Computed values

In experiments on Sn2Bi2O7 (phase not stated), the optical gap is 2.75 eV (Tauc plot, hydrothermal powder, UV-vis diffuse reflectance). pyrochlore Sn$_{2}$Bi$_{2}$O$_{7}$ [Fd$\bar{3}$m, No. 227] was studied in r2SCAN meta-GGA, where its calculated band gap equals 3.14 eV.
Within r2SCAN meta-GGA, orthorhombic Ti$_{2}$BaO$_{5}$ [Pnma, No. 62] (uniaxial [010] strain of +1.6%) is found to have a mean electron effective mass of 2.35 electron masses.
monoclinic RhRbCs$_{3}$O$_{4}$ [Cm, No. 8] was studied in DFT (PBEsol), where its largest spin moment on one atom equals 1.525 μB.
Within r2SCAN+rVV10, trigonal Bi$_{2}$Pb$_{2}$Se$_{5}$ [P$\bar{3}$m1, No. 164] is found to have a volume of 28.4 Å³ per atom.